Task: estimate the r²SCAN+U result for CoPtF6 (R-3).
Answer: highest phonon frequency 635 cm-1, highest longitudinal phonon frequency at gamma 625 cm-1, mean phonon frequency 304 cm-1, Debye temperature of the mean phonon frequency 584 K, widest phonon gap 170 cm-1 and zero point energy 56.6 meV/atom

Task: estimate the r2SCAN result for As2Te2O9 (Cc) (remark: signs depend on the cell's orientation).
Answer: Pockels coefficient (r33) 4.84 pm/V, Pockels coefficient (r31) -2.03 pm/V, Pockels coefficient (r62) -1.16 pm/V, Pockels coefficient (r23) -0.87 pm/V, Pockels coefficient (r53) -0.85 pm/V and Pockels coefficient (r21) -0.74 pm/V